Calculated properties

Formula  Case  Method  Remark  Result
vacant O site in amorphous In–Ga oxide (In:Ga = 1:1)  average of 10 sites, O surrounded by 1 In + 2 Ga  DFT-HSE06  a learned potential made the glass; not checked against measurements  lowest vacancy hopping barrier for a single hop in the +2 charge state 0.80 eV
fluorine interstitial (F_i) in amorphous In-Zn oxide with In:Zn = 1:2  mean value over the sites  DFT-r2SCAN  a learned potential made the glass; not checked against measurements; a lower hop is often missed; one hop doesn't show how mobile it is  minimum single-hop activation energy for F migration, q = -1 0.97 eV
hydrogen interstitial (H_i) in amorphous In-Sb oxide with In:Sb = 5:1  mean value over the sites  HISS  a learned potential made the glass; not checked against measurements; in r2SCAN it would probably ionise first at some sites  smallest activation energy for an elementary H jump between metal cations, charge state -1 0.61 eV
molecular N2 at an interstitial site in a-In2O3  mean over sites beside voids  DFT-HSE06  a learned potential made the glass; not checked against measurements; a lower hop is often missed; one hop doesn't show how mobile it is; the sites that gave a value needn't be typical  lowest activation barrier ΔE‡ for single-step N2 migration (charge 0) 1.48 eV
one Cl atom replacing one O atom in amorphous In-Ga-Zn oxide (In:Ga:Zn atomic ratio 1:1:4)  mean value over the sites  HSE06 (relaxed in HSE06)  a learned potential made the glass; not checked against measurements; a lower hop is often missed; one hop doesn't show how mobile it is  minimum single-hop activation energy for Cl migration, q = +1 1.32 eV
an interstitial N2 molecule in amorphous In-Zn oxide (In:Zn = 5:1)  mean over sites beside voids  DFT-r2SCAN  a learned potential made the glass; not checked against measurements; a lower hop is often missed; one hop doesn't show how mobile it is  lowest activation barrier ΔE‡ for single-step N2 migration (charge 0) 1.77 eV
F on O's site in amorphous InGaZnO4 (cooled at 3 K/ps)  mean over sites  HISS  a learned potential made the glass; not checked against measurements; a lower hop is often missed; one hop doesn't show how mobile it is  minimum single-hop activation energy for F migration, q = +1 1.72 eV